[rev-vdW-DF2] HI adsorbed on Al/Sc-terminated Al3Sc(111) precovered with 6.0 I per nm², 1.16 nm² cell: intra-adsorbate I–H bond length = 1.65 Å
[rev-vdW-DF2] HI adsorbed on the I-precovered (6.0 nm⁻²), Co/Si-terminated CoSi(100) surface, 1.17 nm² surface supercell: intra-adsorbate I–H bond length = 1.66 Å